First-principles data

* SnSb2Te4 in R-3m: r2SCAN+rVV10 net spin moment 0.00 μB/atom
* RuPtAl2 in P21: r2SCAN shear modulus G 92 GPa, tensile modulus 239 GPa